First-principles data

W₆CoNi₃Al₆ (P-6) by DFT (r2SCAN) (remark: doubtful: the cell and its end members may not have kept one structure) -> energy of mixing from W3Co2Al3 and W3Ni2Al3 in the P-62m structure 3.024 meV/atom